Computed values

Compound & Space group & Case & Theory & Result \\
\hline
ordered SrRhGe₀.₅Si₀.₅ & P4mm, #99 & - & PBEsol & density of states N(E) averaged over approximately EF ± 0.2 eV 0.528 states/eV per atom; Hill shear modulus 31.02 GPa; Hill-averaged Young's modulus 73.05 GPa; C11 128.5 GPa; C12 47.73 GPa; C13 21.61 GPa \\
Pt5SSe8Te & P3m1 & +2.25% biaxial strain in the (0001) plane & r²SCAN+D3(BJ) & a 3.829 Å; cell length c 24.64 Å; ρ 9.379 g/cm^3; mean nearest-neighbor separation 2.537 Å; distance from platinum to the closest atom in its first coordination shell 2.474 Å; maximum first-shell bond length around platinum 2.625 Å \\
C₁₄H₁₀Br₂ & P2₁/c, #14 & - & rVV10 & CBM effective mass 2.69 m_0 \\
Hg3PdGa2Al3 & P-62m & - & HSE06 & lowest zone-center optical phonon frequency (negative if imaginary) 34.67 cm-1 \\
MoCo₃Pt₂Ni₂ & P4̄m2, #115 & at 4 GPa & r²SCAN & density of states N(E) averaged over approximately EF ± 0.2 eV 0.835 states/eV per atom; spin polarization around the Fermi energy -35.85 %; highest spin magnetic moment among all atomic sites 2.017 Bohr magnetons \\
TiCr₂AlC₂ & P6₃/mmc, #194 & - & MACE-MPA-0 (machine-learned potential) & E_f -0.47 eV/atom \\
In₅AlP₆ & Pm, #6 & - & PBE0-1/3 & theoretical VBM–CBM gap 2.88 eV \\
HfV2SiC4 & P3m1 & at 16 GPa & r²SCAN & change in cell volume -7.496 % \\